Computed values

anti-NiAs-type rhodium monoboride by r2SCAN → phonon-limited resistivity at 300 K 7 μΩ cm
La3MoO7 (P212121) by r2SCAN+U and HSE06 → largest shear thickness coupling k2 0.1 %, largest clamped film e31f 0.19 C/m², largest harvesting figure 0.2 GPa